Computed values

We ran TPSSh on Ca4Ti3O10 in I4/mmm (P = 20 GPa) and found that its computed direct band gap is 3.341 eV.

We ran r²SCANh on K2LiRhF6 in Fm-3m and found that its computed direct band gap is 3.802 eV and its median optical excitation energy is 14.33 eV.

We ran AM05 on Ba2Au2Te2Se in C2/m (at the lattice parameters of Ba2Ag2Te2Se) and found that its computed direct band gap is 0.784 eV.

We ran HSE on HfZr3O8 in I-42m (+1.5% biaxial strain in the (100) plane, other dimensions held) and found that its computed direct band gap is 5.694 eV and its median optical excitation energy is 9.732 eV.

We ran HSE06@PBE on BaAl2ZrO6 in I-42m and found that its computed direct band gap is 4.750 eV.

When SnClI in Pnma (uniaxial ε_[010] = +1%, ε⊥ = 0) is calculated with r²SCAN+rVV10, the computed direct band gap is 2.726 eV.

When K4NiPdS4 in C2/m is calculated with evGW0@PBEsol, the computed direct band gap is 2.105 eV.

When In2Ga3Al2P7 in R3m (-1.5% strain applied along the [1-100] axis) is calculated with optB88-vdW, the computed direct band gap is 1.085 eV.

We ran r²SCANh on ordered Cd0.75Hg0.25Te in Pmm2 and found that its computed direct band gap is 1.147 eV. When Cd0.75Hg0.25Te (alloy, F-43m) is measured, the optical gap is 1.03 eV (film, electrodeposited, annealed at 300 C, optical absorption).

When CH4N2Se in P2_12_12 (P = 2 GPa) is calculated with LDA, the computed direct band gap is 2.716 eV.

We ran r²SCAN on Ba4Zr3O10 in I4/mmm (P = 8 GPa) and found that its computed direct band gap is 3.892 eV.

We ran HSE on InAlPAs in P3m1 and found that its computed direct band gap is 1.599 eV.

When H2CdF4 in C2/m (at the lattice parameters of H2HgF4) is calculated with SCAN0, the computed direct band gap is 7.497 eV.

When Cu4Zn2SiGeS4Te4 in Amm2 is calculated with HSE, the computed direct band gap is 0.556 eV.

We ran vdW-DF3-opt2 on CdZn5Se4Te2 in P31m (biaxially strained by -0.8% in the (0001) plane) and found that its computed direct band gap is 0.710 eV.

When Zn2Al2Te5 in P-3m1 is calculated with HSE06+D3(BJ) (remark: doubtful), the computed direct band gap is 0.513 eV.